DFT results

tetragonal ScHfGa2 (space group P4/mmm, no. 123) / r²SCAN / Sc 3d orbital occupancy per atom 1.9 / occupied Sc 3d band center relative to the Fermi level -1.76 eV / Hf 5d orbital occupancy per atom 3.1 / occupied Hf 5d band center relative to the Fermi level -2.21 eV / Ga 4s orbital occupancy per atom 1.1 / occupied Ga 4s band center relative to the Fermi level -6.76 eV